Task: estimate the MS-B86bl result for orthorhombic Ta2NbSi6 (C222, #21).
Answer: energy of formation -0.5 eV/atom

Q: What does HSE06 give for La2RhZnC (P4/mmm)?
A: The energy of formation is -0.4 eV/atom.

Task: estimate the RPA@r²SCAN result for rhombohedral ScCa2BiO6 (R3, #146).
Answer: energy of formation -2.7 eV/atom

Task: estimate the PBEsol result for trigonal MgZn2O3 (P-3m1, #164).
Answer: energy of formation -1.9 eV/atom